Calculated properties

gaseous MoO2, name: molybdenum dioxide by ωB97M-V//ωB97X-D3(BJ) (remark: not checked against measurements) => vertical ionization energy 8.78 eV, EA (vertical) 1.80 eV, adiabatic electron affinity (EA_a) 2.09 eV, E(neutral) − E(anion) at the anion's equilibrium geometry 2.27 eV
gaseous GaH2(OiPr), name: dihydrido(isopropoxo)gallium by ωB97M-V//ωB97X-D3(BJ) (remark: not checked against measurements) => vertical ionization energy 9.87 eV, first adiabatic ionization energy 9.08 eV, adiabatic electron affinity (EA_a) 0.25 eV, E(neutral) − E(anion) at the anion's equilibrium geometry 1.12 eV